Calculated properties

RPBE ΔSCF on r²SCAN+rVV10 geometries run on distorted, bare (100) slab of cubic TaN, surface Ta atom (bonded to 5 N, and to C of the adsorbate; 0.5 Å below the adsorbate-free surface's top heavy atom) beside intact adsorbed acetone, coverage 0.65 × 10¹⁴ cm⁻² (remark: its lab check passed, but had no case like this; the thin slab distorts; the surface is metastable, as it has a lower form; the slab is probably too thin, so it may be 0.4 eV off) finished: EB(Ta 4f7/2) − EB(substrate Ta 4f7/2) = -0.50 eV